Compound; Space group; System; Method; Result
In3SbTe3; Cm, No. 8; (201) surface plane; r2SCAN+rVV10; surface energy γ 0.4 J m-2
CdI; P63/mmc, No. 194; -; r2SCAN+rVV10; "volumetric mass density 5.38 g/cm³; energy relative to competing phases 53 meV/atom; cohesive energy 1.87 eV per atom"